a single W adatom at an A step (with a square microfacet) of Pt(111)
functional: DFT-PBEsol
remark: the adatom is metastable, as it's lower once it enters or rearranges the surface
distance to the nearest Pt atom at the step's foot: 2.44 angstrom
QTAIM charge at the foot of the step: 1.17 e
absolute Hirshfeld spin moment at the foot of the step: 0.00 μB